Simulation summary

## low-density non-crystalline InGaZnO4 (mass density 4.75 g/cm³), O atom (bonded to 2 In, 1 Ga and 1 Zn at 1.85 to 2.26 Å), defect-free, quenched sample 8
r²SCAN results
remark: such values missed their lab check; a learned potential made the glass
¹⁷O NMR quadrupolar coupling parameter C_Q: 3.50 MHz
asymmetry parameter η of the electric field gradient tensor: 0.31